We ran PBEsol ΔSCF on r2SCAN+rVV10 geometries on a surface In atom (bonded to 5 O, and to Br of the adsorbate; 0.9 Å below the adsorbate-free surface's top heavy atom; one of 2 alike) beside reacted HBr (split into Br (on In) and H (on O)) on bare bixbyite In2O3(111) (coverage 0.56 per nm²) (remark: its lab check passed, but had no case like this; its calibration, in a metal, may not carry over; other products may be lower) and found that its In 3d5/2 binding energy (referenced to the vacuum level of the adsorbate-free surface, calibrated to one measured line) is 449.53 eV.
When an In atom (bonded to 3 Cl, and to 3 O of the surface) of intact adsorbed InCl3 on bare α-Al2O3(0001) (coverage 0.73 per nm²) is calculated with PBEsol ΔSCF on r2SCAN+rVV10 geometries (remark: its lab check passed, but had no case like this; its calibration, in a metal, may not carry over), the In 3d5/2 binding energy (referenced to the vacuum level of the adsorbate-free surface, calibrated to one measured line) is 451.02 eV.